Calculated properties

vacant O site near the boundary between non-crystalline SiO₂ and non-crystalline InGaZnO₄ (5.6 Å from interface 1 in a-SiO₂, coordinated by 2 Si) was studied in HSE06 (remark: one site in one model; one charge is only metastable; a lower state of another sort isn't counted; not converged with the cell's size; this method missed its lab check), where its Fermi level above the amorphous InGaZnO₄ VBM at which charge states +2 and +1 have equal formation energy equals 3.46 eV, its trap depth below the conduction band of amorphous InGaZnO₄, +2/+1 transition equals -0.83 eV, its Fermi level above the amorphous SiO₂ VBM at which charge states +2 and +1 have equal formation energy equals 4.21 eV and its trap depth below the conduction band of amorphous SiO₂, +2/+1 transition equals 3.26 eV.